Simulation summary

PBEsol ΔSCF on r2SCAN+rVV10 geometries run on fluorinated monoclinic HfO2(-111), with 18.3 F per nm², surface O atom (bonded to 3 Hf; 3.2 Å below the adsorbate-free surface's top heavy atom) beside intact adsorbed SiH(NMe2)3, coverage 0.76 per nm² (remark: its lab check passed, but had no case like this; the surface is metastable, as it has a lower form; a bond of the surface opens) finished: core-level O 1s binding energy (from the vacuum level of the adsorbate-free surface, calibrated to one measured line) = 537.44 eV, core-level O 1s binding-energy shift (relative to the substrate's own line) = -0.39 eV